Simulation summary

Q: What does GGA-PBEsol give for the (11-20) surface of Ca2Zn2SiGe (space group P-6m2) (4.2 Å film)?
A: The work function is 3.34 eV.

Task: estimate the optB86b-vdW result for Y₂Rh₃Au (space group R3̄m).
Answer: density of states within about 0.4 eV of the Fermi level 0.803 states/eV per atom

Q: What does MEAM (force field) give for a Mn(0001) slab (space group P6₃/mmc) (t_film = 9.9 Å)?
A: The surface energy is 1.33 J/m².

Task: estimate the GGA-PBEsol result for LuCuCoP₂ (space group I4̄m2).
Answer: density of states within about 0.2 eV of the Fermi level 0.298 states/eV per atom, shear modulus (Hill average) 80.46 GPa, Young's modulus (Hill average) 206.9 GPa, elastic constant C11 262.1 GPa, elastic constant C12 82.47 GPa and elastic constant C13 125.3 GPa

Task: estimate the DFT-LDA result for Ge₂Te₃ (space group P3̄1m).
Answer: volume 27.8 Å³ per atom

Task: estimate the DFT-LDA result for a neutral La vacancy in LaZnSi (space group P63/mmc) (24-atom cell, from the pure elements) (remark: doubtful: it includes the strain energy of another functional's geometry).
Answer: formation energy 4.38 eV

Q: What does GGA-PBEsol give for a LaNi₂SbN(100) slab (space group Cmcm) (t_film = 7.5 Å)?
A: The theoretical band gap is 0.00 eV.

Q: What does SG4 give for TaNi₂Si₂ (space group Fmmm)?
A: The density of states within about 0.4 eV of the Fermi level is 0.508 states/eV per atom.

Task: estimate the HSE06+BSE result for a Cd₂HgO₃(010) slab (space group Imm2) (t_film = 5.4 Å).
Answer: binding energy of the lowest direct exciton 0.685 eV and energy of the lowest bright exciton 0.689 eV

Task: estimate the vdW-DF2 result for the (010) surface of RuCo2Ni2Al5 (space group Amm2) (8.0 Å film).
Answer: work function 5.03 eV

Task: estimate the r²SCAN result for a bismuth-for-silver substitution in AgAlS₂ (space group P3m1) (1 out of 9).
Answer: lattice constant a 3.526 Å, lattice constant c 7.010 Å, mean distance from the doped site to its 4 nearest neighbours 2.993 Å and change in volume per atom 2.854 %

Q: What does r²SCAN give for a neutral Au vacancy in CrAu2 (space group I4/mmm) (24-atom cell, Au-rich)?
A: The formation energy is 1.20 eV.

Q: What does HSE give for the (010) surface of HgGeSe (space group P21/m) (7.9 Å film)?
A: The theoretical smallest direct gap is 1.130 eV.

Task: estimate the GGA-PBEsol result for an Ir₂Rh(100) slab (space group I4/mmm) (t_film = 6.7 Å).
Answer: density of states within about 0.2 eV of the Fermi level 1.580 states/eV per atom

Task: estimate the vdW-DF2 result for an arsenic-for-sulfur substitution (site 4 of 4) in ordered TaW₀.₅Mo₀.₅S₄ (space group Imm2) (1 out of 16).
Answer: density of states within about 0.4 eV of the Fermi level 0.558 states/eV per atom

Task: estimate the HSE06+D3(BJ) result for a neutral tellurium monovacancy (site 2 of 3) in Sb₃AsTe₃ (space group C2/m) (42 atoms per supercell, pure elements as reference) (remark: doubtful: it includes the strain energy of another functional's geometry).
Answer: formation energy 2.25 eV

Q: What does TM give for Ag3In (space group Fmmm)?
A: The theoretical band gap is 0.00 eV.

Task: estimate the HSE12s result for a Sc₃Ga(111) slab (space group Pm3̄m) (t_film = 10.0 Å).
Answer: density of states within about 0.2 eV of the Fermi level 0.937 states/eV per atom

Task: estimate the BEEF-vdW result for a boron-for-zinc substitution in ordered Hg₀.₅Zn₀.₅Se (space group P4̄m2) (1 out of 8).
Answer: theoretical gap between filled and empty levels 0.000 eV

Q: What does HISS give for a Ti₂Co₃Si(101̄0) slab (space group P6₃/mmc) (t_film = 4.1 Å) (remark: doubtful: it includes the strain energy of another functional's geometry)?
A: The surface energy is 2.92 J/m².

Task: estimate the PET-OMat-S (machine-learned potential) result for a gold-for-iridium substitution (site 1 of 2) in Ti₆Ir₇Al₁₆ (space group Fm3̄m) (1 out of 7).
Answer: substitution energy 0.96 eV

Q: What does r²SCAN+D3(BJ)-ATM+SOC give for an antimony-for-selenium substitution (site 4 of 4) in TaW₃S₄Se₄ (space group Cm) (1 out of 8) (remark: doubtful: it includes the strain energy of another functional's geometry)?
A: The substitution energy is 2.18 eV.

Task: estimate the DFT-LDA result for a Zr₂Ti₃Si₄(010) slab (space group P2₁/c) (t_film = 13.5 Å).
Answer: work function 3.11 eV

Task: estimate the r²SCAN+rVV10 result for a Co₅Ni(101̄0) slab (space group P6̄2m) (t_film = 3.7 Å).
Answer: density of states within about 0.2 eV of the Fermi level 0.743 states/eV per atom, spin polarisation near the Fermi level -65.65 % and largest spin moment on one atom 2.131 μB